Simulation summary

formula & space group & functional & volume [Å³ per atom] \\
\hline
monoclinic SrPtSbAs & Cm & DFT (PBEsol) & 24.0 \\